| compound | symmetry | system | method | remark | result |
|---|---|---|---|---|---|
| rhombohedral Al2CO | R-3m | - | r2SCAN meta-GGA | - | a-axis lattice constant 3.060 angstrom; c lattice constant 29.21 angstrom |
| tetragonal ZnRu4Hf5 | P4/mmm | - | DFT (PBEsol) | without LO-TO splitting | ω_max(Γ) 211 cm^-1 |
| Au3Lu | - | (100) slab, thickness ≈ 7 Å, Ag substituted for the outermost Au | DFT (PBEsol) | - | mean nearest-neighbour distance 2.862 angstrom; thickness between the outermost atoms 5.016 angstrom; first-neighbor distance from a substitutional site to the film's host atoms 2.962 angstrom |
| monoclinic GaV3O8 | Cm | Ti at the vanadium position (Ti(V)) (site 1 of 3), 16.7% Ti doping | HSE06 hybrid DFT | - | net magnetic moment of the simulation cell (spin only) 3 Bohr magnetons; largest local magnetic moment (spin contribution) 1.026 Bohr magnetons |
| tetragonal AuPd2Mn | P4/mmm | - | r2SCAN meta-GGA | - | DOS within ~0.4 eV of EF 0.418 states/eV per atom; spin polarization P close to the Fermi level -7.40 %; GH 58.44 GPa; E_Hill 155.9 GPa; c11 207.9 GPa; c12 114.4 GPa |
| rhombohedral BeK4As2 | R-3m | neutral K vacancy (V(K)) (4-fold site), 49 atoms per supercell | r²SCAN+D3(BJ) | - | net magnetic moment of the simulation cell (spin only) 1 Bohr magnetons; largest local magnetic moment (spin contribution) 0.034 Bohr magnetons |
| ZrTe2 | C2/m | (110) surface, 10.7 Å film | DFT (PBEsol) | - | mean nearest-neighbour distance 2.828 angstrom; film thickness measured between the outermost atomic centers 10.19 angstrom; separation of the closest pair of atoms 2.765 angstrom |
| PbSnSe2 | P4/nmm | (100) surface, 8.5 Å film | DFT (PBEsol) | - | mean nearest-neighbour distance 2.802 angstrom; film thickness measured between the outermost atomic centers 6.346 angstrom; separation of the closest pair of atoms 2.770 angstrom |
| cubic GaAuZr | F-43m | (110) facet, 4.4 Å thick | HSE06 hybrid DFT | - | theoretical band gap 0.20 eV |
| SnIn2Te4 | C2/m | - | rev-vdW-DF2 | - | cell volume per atom 31.6 A^3/atom |
| monoclinic Ga3Al3N2P3As | Cm | - | PET-OMat-S+D3(BJ) (machine-learned potential) | - | incompressibility 99 GPa |
| θ-Al2O3 | C2/m | Re substituting for Al (4-fold site), 1 in 12 | DFT-LDA | - | net magnetic moment of the simulation cell (spin only) 2.001 Bohr magnetons; largest local magnetic moment (spin contribution) 1.576 Bohr magnetons |
| Mg2Zr4CN | P-3m1 | neutral N vacancy, 32-atom cell | r2SCAN meta-GGA | - | average outward movement of the atoms coordinating the defect site 0.062 angstrom; maximum host-atom displacement Δr_max 0.067 angstrom |
| AgCr4AlS8 | F-43m | - | HSE06 hybrid DFT | not the ground state | theoretical largest energy gap near the Fermi level 1.879 eV; theoretical E_LUMO − E_HOMO 1.879 eV; largest local magnetic moment (spin contribution) 3.087 Bohr magnetons |
| monoclinic In9Au16Pd2 | Cm | dopant pair: middle | r2SCAN meta-GGA | - | d_min(Pd–Pd) 3.550 angstrom |
| monoclinic AlInPSb | P21/m | neutral Al vacancy (V(Al)), 32-atom supercell, referenced to the pure elements | MS0 | doubtful: it includes the strain energy of another functional's geometry | formation energy E_f 1.83 eV |
| tetragonal Zn4CuPd3Sr2 | P-4m2 | Al at the Zn position (Al(Zn)) (site 1 of 3), 25% Al doping | r²SCAN+SOC | - | DOS within ~0.4 eV of EF 0.397 states/eV per atom |
| orthorhombic CaSO | Imm2 | - | r2SCAN meta-GGA | - | cell volume per atom 18.2 A^3/atom |
| cubic FeMnZrHf | F-43m | neutral antisite Fe on the Mn sublattice (Fe(Mn)), 32 atoms per supercell | HSEsol | - | DOS within ~0.4 eV of EF 0.337 states/eV per atom; net magnetic moment of the simulation cell (spin only) 0.012 Bohr magnetons; largest local magnetic moment (spin contribution) 0.142 Bohr magnetons |
| rhombohedral Al3In3PAs5 | R3 | neutral antisite P on the Al sublattice (P(Al)) (site 2 of 3), 24-atom supercell, referenced to the pure elements | r²SCAN+D3(BJ) | doubtful: it includes the strain energy of another functional's geometry | formation energy E_f 2.92 eV |
| monoclinic Mo3Ti4 | C2/m | (001) facet, 10.4 Å thick | HSEsol | - | DOS within ~0.2 eV of EF 0.776 states/eV per atom |
| rock-salt CdS | Fm-3m | Ca at the Cd position (Ca(Cd)), 1 out of 16 | DFT (PBEsol) | - | theoretical E_LUMO − E_HOMO 0.101 eV |
| LaB7C | P-6m2 | - | WC | - | cell volume per atom 14.4 A^3/atom |
| monoclinic CdMgSSe | Cm | - | PET-OMAD-S (machine-learned potential) | - | GH 14.73 GPa; E_Hill 40.41 GPa; highest Γ-point phonon frequency of the simulation cell 332.4 cm^-1; Voigt-Reuss-Hill Poisson ratio ν_VRH 0.371; isotropic aggregate VP 4.213 km/s; transverse sound velocity vt of the polycrystalline aggregate 1.905 km/s |